Calculated properties

| compound | symmetry | system | theory | remark | result |
|---|---|---|---|---|---|
| rhombohedral In2Ga3As3Bi2 | #160 | - | GGA-PBEsol | - | theoretical band gap 0.0 eV |
| In3Ga2B2As7 | R3m | - | GGA-PBEsol | - | formation energy 0.1 eV/atom |
| Mg2Pd3Sb | P-3m1 | -1.2% biaxial strain in the (0001) plane | r²SCAN | - | lowest optical phonon at the zone centre (negative if imaginary) 73.54 cm⁻¹ |
| orthorhombic AgAu3 | #65 | - | LDA | - | theoretical band gap 0.0 eV |
| rhombohedral Ge3C | #166 | biaxially strained by +2.4% in the (0001) plane | HSE | - | density of states within about 0.2 eV of the Fermi level 0.060 states/eV per atom; energy relative to the unstrained cell 13.33 meV/atom; mean in-plane stress, positive in tension 4.942 GPa |
| cubic barium iron tantalate | #225 | same cell size and shape as Ba2AlTaO6 | BLYP | - | density of states within about 0.2 eV of the Fermi level 0.135 states/eV per atom; spin polarisation near the Fermi level 16.97 %; largest spin moment on one atom 3.979 μB |
| rhombohedral ZnCd2CaTe4 | #160 | - | r²SCAN | - | hole mass (harmonic mean over directions) 0.413 m_e |
| K2CdSnBi2 | P3m1 | - | HSE | without LO-TO splitting | highest zone-center phonon 149 cm-1 |